Simulation summary

Na$_5$Y$_4$Si$_4$O$_{16}$F (I$\bar{4}$); hybrid DFT (HSE06); theoretical direct band gap 6.73 eV
Ba$_3$MgGeN$_4$ (Pnna); hybrid DFT (HSE06); theoretical direct band gap 2.59 eV